DFT results

Q: What does HSEsol give for a neutral Zr-on-In antisite in ZrIn2Ga [I4/mmm] (36-atom cell)?
A: The density of states within about 0.4 eV of the Fermi level is 0.292 states/eV per atom.

Task: estimate the GGA-PBEsol result for lead at the platinum position (site 2 of 3) in trigonal PtNiAl3 [P3m1, trigonal] (substituted fraction x = 1/12).
Answer: density of states within about 0.4 eV of the Fermi level 0.230 states/eV per atom

Q: What does BEEF-vdW give for tetragonal Ti2Ag [I4/mmm, tetragonal]?
A: The density of states within about 0.4 eV of the Fermi level is 0.875 states/eV per atom.

Q: What does N12 give for a neutral rubidium monovacancy in tetragonal Rb2CaAgF6 [P4/mmm, tetragonal] (calculated in a cell of 30 atoms)?
A: The density of states within about 0.4 eV of the Fermi level is 0.242 states/eV per atom.

Q: What does HSE give for a neutral carbon monovacancy (site 3 of 3) in orthorhombic Ta2W3C5 [Amm2, orthorhombic] (calculated in a cell of 30 atoms)?
A: The density of states within about 0.4 eV of the Fermi level is 0.349 states/eV per atom.

Q: What does vdW-DF-cx give for orthorhombic TaB [Cmcm, orthorhombic]?
A: The density of states within about 0.4 eV of the Fermi level is 0.210 states/eV per atom.

Task: estimate the r²SCAN result for monoclinic Ti4Mo2Ge5 [C2/c, monoclinic].
Answer: density of states within about 0.4 eV of the Fermi level 0.579 states/eV per atom

Q: What does rMS-RPBEl give for Mo substituting for W (next to 8 Nb) in TaNb3W4 [Pmmm] (6.25% Mo)?
A: The density of states within about 0.4 eV of the Fermi level is 0.754 states/eV per atom.